First-principles data

Q: What does r2SCAN meta-GGA give for Y3RuGa3Si2 (P-62m)?
A: The Y 4d partial density of states at the Fermi level per eV per Y atom is 0.41, the Ru 4d partial density of states at the Fermi level per eV per Ru atom is 0.53, the Ga 4s partial density of states at the Fermi level per eV per Ga atom is 0.031, the Ga 4p partial density of states at the Fermi level per eV per Ga atom is 0.22 and the Si 3p partial density of states at the Fermi level per eV per Si atom is 0.14.

Q: What does r2SCAN+rVV10 give for Ba4PdBi8 (Pmm2)?
A: The nearest-neighbour Pd–Bi distance is 2.71 Å, the minimum Bi–Bi interatomic distance is 3.12 Å and the nearest-neighbour Ba–Bi distance is 3.56 Å.